(0001)-oriented wurtzite-phase ZnO, surface-hydroxylated to 5.6 bridging OH groups/nm², surface Zn atom (bonded to 3 O, and to O of the adsorbate; 1.1 Å below the adsorbate-free surface's top heavy atom; one of 2 alike) beside the adsorbed product of the step OH* + AcOH → OAc* + H2O, θ = 0.92 nm⁻² / r²SCAN on r²SCAN+rVV10 geometries (remark: the slab has an unscreened polarization field; the product may have lower forms) / Bader charge of Zn (ground state) 1.33 e / Bader charge of Zn (with the core hole, counting its charge) 1.92 e / range of the initial-state Zn 2p3/2 shifts over the like atoms (highest less lowest) 0.08 eV
zinc-blende ZnS (F-43m), vacancy of S next to a vacancy of S, charge 0, atom: Zn with 2 S at 2.41 to 2.47 Å and 2 Zn at 2.64 to 2.86 Å, part of the defect / r²SCAN / Bader charge of Zn (ground state) 0.38 e / change in the Bader charge of Zn (from the perfect crystal) -0.56 e
OH-terminated amorphous InGaZnO₄ (6.9 OH nm⁻²), surface Zn atom (bonded to 4 O; 2.6 Å below the adsorbate-free surface's top heavy atom) beside the adsorbed product of the step O-H* + O-AlEt2* → (O)2AlEt* + C2H6 (earlier: AlEt3 monomer binds at O-H and loses Et as C2H6), θ = 0.86 nm⁻² / r²SCAN on r²SCAN+rVV10 geometries (remark: one small patch, and a learned potential made the glass; the surface is metastable, as it has a lower form; the product may have lower forms) / Bader charge of Zn (ground state) 1.30 e / Bader charge of Zn (with the core hole, counting its charge) 1.90 e
CoSi2 (Fm-3m), Zn migration by the vacancy mechanism, on Si's site, paired with a vacancy of Si / r²SCAN (remark: a structure wasn't relaxed in its final electronic state) / Bader charge of Zn (at the transition state) 0.32 e / magnetic moment of Zn (at the transition state) 0 μB / relaxation volume (at the transition state) 0.8 Å³ / shortest Zn-Co distance (at the transition state) 2.45 Å / shortest Zn-Si distance (at the transition state) 2.52 Å
Ni₂Si (Pnma), migration of the zinc interstitial, lattice parameters b < a < c / r²SCAN / Bader charge of Zn (at the transition state) 0.07 e / magnetic moment of Zn (at the transition state) 0 μB / relaxation volume (at the transition state) 20.9 Å³ / shortest Zn-Ni distance (at the transition state) 2.14 Å / shortest Zn-Si distance (at the transition state) 2.18 Å
Ti₂CN (I4₁/amd), migration of the zinc interstitial, ordered phase of the alloy / r²SCAN / Bader charge of Zn (at the transition state) 0.60 e / magnetic moment of Zn (at the transition state) 0 μB / relaxation volume (at the transition state) 20.4 Å³ / shortest Zn-N distance (at the transition state) 1.79 Å / shortest Zn-C distance (at the transition state) 1.83 Å / shortest Zn-Ti distance (at the transition state) 2.10 Å
beta-Ga2O3 (C2/m), N on O's site next to Zn on Ga's site, charge 0, on the O site with 3 Ga at 1.84 to 1.94 Å and the Ga site with 4 O at 1.84 to 1.87 Å, atom: Zn with 3 O at 1.90 to 1.97 Å and 1 N at 2.00 Å, part of the defect / r²SCAN / Bader charge of Zn (ground state) 1.27 e